Calculated properties

Calculations on the indium–lutetium complex (In_{Hf}–Lu_{Hf}) in m-HfO2 (charge -1, spin 1/2, about C1 symmetry, nucleus: Hf with 7 O at 2.05 to 2.21 Å, 2.1 Å from the atom with the most spin) with PBEsol on HSE06 geometries (remark: this charge is never the stable one; the isotropic part lacks core polarization) yield an isotropic hyperfine coupling constant of ¹⁷⁷Hf of -15.5 MHz and a ¹⁷⁷Hf anisotropic hyperfine parameter b (A∥ = a + 2b) of -0.42 MHz.